| crystal | space group | system | functional | remark | isotropic ¹³C hyperfine coupling constant [MHz] | anisotropic ¹³C HFC A_aniso (A∥ = A_iso + 2A_aniso) [MHz] | net unpaired spin inside the atomic Voronoi polyhedron [electrons] |
|---|---|---|---|---|---|---|---|
| 4H-SiC | P63mc, hexagonal | complex of Mg substituting for Si and P substituting for Si (Mg_Si–P_Si), 4H polytype, charge 0, spin 1/2, on the quasi-cubic site of Si and the quasi-cubic site of Si, about C1 symmetry, nucleus: C with 4 Si at 1.88 to 1.90 Å, 2.87 Å from the atom with the most spin | DD-PBE0 on HSE06 geometries | - | 13.9 | 6.40 | 0.058 |
| C | Fd-3m | Mg on C's site next to N on C's site, charge 0, spin 1/2, about Cs symmetry, nucleus: C with 4 C at 1.52 to 1.55 Å, 2.29 Å from the atom with the most spin | PBEsol on HSE06 geometries | not a gapped ground state in this method | 22.0 | 4.00 | 0.031 |